Calculated properties

[GW (G0W0 from PBE)] CSi2O6 (C2): calculated energy gap = 9.0 eV